Simulation summary

formula & symmetry & case & functional & remark & result \\
\hline
Y2S2Se & #71 & Cl-for-S substitution (Cl(S)), 1 in 14 & DFT (PBEsol) & - & substitution energy 0.27 eV \\
Ta-Ag-Au compound Ta8AgAu3 & #1 & - & rMS-RPBEl & doubtful: it includes the strain energy of another functional's geometry & ΔH_mix relative to Ta2Au (C2/m) and Ta2Ag (C2/m) -0.698 meV per atom \\
orthorhombic GaLuO3 & - & (001) facet, 10.3 Å film & HSE06 hybrid DFT & - & calculated band gap 4.25 eV \\
yttrium platinum aluminum silicide (Y3PtAl3Si2) & #189 & neutral native Y interstitial (Y(i)), 27-atom cell, from the pure elements & DFT (PBEsol) & - & energy of formation 5.85 eV \\
Ta-Ru-Ni-Sn compound Ta2RuNiSn2 & #122 & - & HSE06 hybrid DFT & - & single-crystal elastic constant C44 84.09 GPa; Voigt-Reuss-Hill Poisson ratio ν_VRH 0.294; aggregate compressional wave velocity VP 5.050 km s⁻¹; transverse sound velocity vt of the polycrystalline aggregate 2.726 km s⁻¹; ΘD (elastic) 342.7 K \\
Fe-Pt-Pd-Ni compound Fe5PtPdNi & #25 & neutral vacant Ni site (Va(Ni)), 32-atom cell, from the pure elements & DFT (PBEsol) & - & energy of formation 2.06 eV \\
zirconium titanium carbide (ZrTi7C4) & #6 & neutral vacant Ti site (Va(Ti)) (site 5 of 5), 36-atom cell, from the pure elements & r2SCAN+D3(BJ)-ATM & - & energy of formation 4.69 eV \\
AgInTe2 (silver indium ditelluride) & #33 & (010) facet, 13.6 Å film & r2SCAN meta-GGA & - & electron affinity 4.09 eV \\
barium lanthanum antimonide (BaLaSb) & #139 & neutral N in an interstitial position (N(i)), 30-atom cell & r2SCAN+SOC & - & electronic DOS in a window of about ±0.4 eV centered on the Fermi energy 0.991 states/eV per atom \\
GaInPAs & #25 & (010) facet, 10.2 Å film & DFT (PBEsol) & - & calculated band gap 0.59 eV \\
Nb-Pt compound NbPt2 & #139 & (110) facet, 9.6 Å film & vdW-DF-cx & - & electron work function 4.65 eV \\
Sr-Pd-Ga compound SrPdGa & #189 & - & HSE06 hybrid DFT & - & formation energy per atom -0.68 eV/atom \\
In6Ga2As5Sb3 & Cm & P substituting for Sb (site 2 of 3), 1 in 6 & DFT (PBEsol) & - & substitution energy -0.08 eV \\
V-Pd-Zn compound VPd9Zn2 & #123 & neutral vacant Zn site (Va(Zn)), 48-atom cell & r2SCAN meta-GGA & - & average outward displacement of the defect's nearest neighbors -0.006 angstrom; largest host-atom relaxation distance 0.022 angstrom \\
CN & #58 & Ga-for-C substitution (Ga(C)), 1 in 32 & DSH & - & calculated widest band gap in the vicinity of the Fermi level 3.219 eV; calculated gap between the highest occupied and lowest unoccupied levels 1.753 eV; M_tot per cell 1 Bohr magnetons; maximum site-projected spin moment 0.186 Bohr magnetons \\
CuAlSTe & Ama2 & - & HSE06 hybrid DFT & - & a 8.107 angstrom; b 8.107 angstrom; cell parameter along the c axis 11.19 angstrom; mass density 4.520 g/cc; ⟨dNN⟩ 2.389 angstrom; average distance between Te and its 4 nearest neighbours 2.593 angstrom \\
Ti-Ta-Mo-Al compound TiTaMoAl & #99 & (110) facet, 11.5 Å film & GAM & - & electron work function 4.65 eV \\
Re-Al compound ReAl12 & #204 & (001) facet, 7.5 Å film & DFT-LDA & doubtful & electronic DOS in a window of about ±0.2 eV centered on the Fermi energy 0.309 states/eV per atom \\
Sr-Pt-In compound SrPt4In & #216 & - & DFT-LDA & - & electronic DOS in a window of about ±0.4 eV centered on the Fermi energy 0.394 states/eV per atom \\
Pd-Ni-Ag-Sn compound Pd3Ni3Ag2Sn4 & #10 & neutral vacant Pd site (Va(Pd)) (11-fold site), 24-atom cell, from the pure elements & BEEF-vdW & doubtful: it includes the strain energy of another functional's geometry & energy of formation 0.25 eV \\
NiTeS & #156 & 2D sheet, 2 layers & MGGAC & - & electronic DOS in a window of about ±0.2 eV centered on the Fermi energy 0.368 states/eV per atom \\
Ir-Co-Ni compound IrCo2Ni & - & (11-20) thin film, about 8 Å thick, with Rh for the outermost Co & r2SCAN meta-GGA & doubtful: this method may have relaxed the cell to another structure than the given one & electronic DOS in a window of about ±0.2 eV centered on the Fermi energy 0.861 states/eV per atom; spin polarization near the Fermi level -49.67 %; maximum site-projected spin moment 2.122 Bohr magnetons \\
La-Rh-Sn compound LaRhSn & #189 & (10-10) facet, 12.8 Å film & SevenNet-l3i5 (machine-learned potential) & - & surface energy σ 0.71 J/m^2 \\
Zn2SeTe & P3m1 & Bi substituting for Te (site 4 of 4), 1 in 12 & r2SCAN meta-GGA & doubtful: the moment doesn't fit the electron count, so bands are partly filled on this k-mesh & M_tot per cell 0.556 Bohr magnetons; maximum site-projected spin moment 0.108 Bohr magnetons \\